[EAM (force field)] cubic Al2MoNi in Fm-3m, +2% biaxial strain parallel to (001): E_strained − E_unstrained = -3.845 meV/atom, mean in-plane stress (negative in compression) = -1.533 GPa
[TM] trigonal AcF2I in P-3m1: theoretical band-gap energy = 4.4 eV
[LDA] monoclinic MoS4Sn in Cm, +1.5% biaxial strain parallel to (100): V/N = 19 Å³/atom
[rVV10] monoclinic CaI6Mg2 in C2/m: E_f = -1.6 eV per atom
[GGA-PBEsol] tetragonal Ag2GaY3 in P4/mmm (remark: without LO-TO splitting): highest phonon wavenumber at q = 0 (without LO–TO splitting) = 156 cm^-1
[rVV10] trigonal Bi2GeSb2Te7 in P-3m1: G_VRH = 21.77 GPa, E_VRH = 54.21 GPa, elastic stiffness constant C11 = 72.37 GPa, elastic stiffness constant C12 = 18.14 GPa, elastic stiffness constant C13 = 24.39 GPa
[PET-OMat-S (machine-learned potential)] tetragonal Au4BiIn2P in I4/mmm (remark: without LO-TO splitting): highest phonon wavenumber at q = 0 (without LO–TO splitting) = 259 cm^-1
[r²SCAN] MoW2B6 in R-3m (remark: doubtful: the cell and its end members may not have kept one structure): energy relative to the composition-weighted average of MoB2 and WB2 in their P6/mmm forms = -8.040 meV/atom